Sn₃Au₃CuIn₂ in #156, neutral Au on the In site (AuIn) (4-fold site), 36 atoms per supercell, pure elements as reference | vdW-DF-cx (remark: doubtful: it includes the strain energy of another functional's geometry) | formation energy: 0.55 eV
AuCu4Sn in F-43m, In substituting for Sn, 1 in 4 | r2SCAN-L (remark: doubtful: it includes the strain energy of another functional's geometry) | substitution energy: -0.40 eV
CaMg3Zn in P21/m, (010) surface, 8.5 Å film | DFT-PBEsol | surface energy: 0.78 J/m²
Ba2AgCu in R3m, (11-20) surface, 6.9 Å film | SG4 | density of states within about 0.2 eV of the Fermi level: 0.786 states/eV per atom
Al₃Ru₂ in #139 | rVV10 | density of states within about 0.4 eV of the Fermi level: 0.342 states/eV per atom
Pt3Se4Te2, neutral Se vacancy (site 1 of 4) in a sheet, 27-atom cell | DFT (r2SCAN) | height between the outermost atoms: 2.910 Å | mean outward shift of the defect site's first shell of neighbours: 0.051 Å | largest shift of a host atom: 0.115 Å
GdCuO3 in Pnma, (100) surface, 12.5 Å film | DFT-PBEsol | mean distance to the nearest neighbour: 1.929 Å | distance between the film's outermost nuclei: 11.07 Å | shortest distance between two atoms: 1.814 Å
FeCr₃ in #166 | DFT-PBEsol | elastic constant C12: 177.3 GPa | elastic constant C13: 183.7 GPa | elastic constant C33: 461.9 GPa | elastic constant C44: 123.4 GPa | largest spin moment on one atom: 1.592 μB | Poisson's ratio (Hill average): 0.298
NiZrSi in #129, (001) slab, 12.7 Å thick layer | r2SCAN+rVV10 | work function: 3.07 eV
IrKS₂ in #166 | MACE-MPA-0 (machine-learned potential) | volume: 20.8 Å³ per atom
La₃NPBi in #11, (110) slab, 7.7 Å thick layer | SOGGA | electron affinity: 2.86 eV
IrRh8 in I4/mmm, (001) surface, 5.7 Å film | DFT (r2SCAN) | mean distance to the nearest neighbour: 2.626 Å | distance between the film's outermost nuclei: 3.665 Å | shortest distance between two atoms: 2.620 Å
SnHgCu₂S₂Se₂ in #5, substitutional Cl impurity at the S site (ClS), 1-in-8 replacement | PBEsol+D3 (remark: doubtful: it includes the strain energy of another functional's geometry) | substitution energy: 0.32 eV
TaMoS3Se in P3m1, Bi substituting for Se (next to 3 Ta), 1 in 6 | BEEF-vdW (remark: doubtful: it includes the strain energy of another functional's geometry) | substitution energy: 1.74 eV
IrSr₂O₃ in #71 | DFT-PBEsol | elastic Debye temperature: 399.1 K
MgSrSi in #62, (100) slab, 15.5 Å thick layer | hybrid DFT (HSE06) | calculated smallest direct gap: 0.294 eV